Computed values

| Crystal | Space group | Functional | Bulk modulus [GPa] |
|---|---|---|---|
| tetragonal CsAuBr3 perovskite | I4/mmm, tetragonal | r2SCAN+rVV10 | 20 |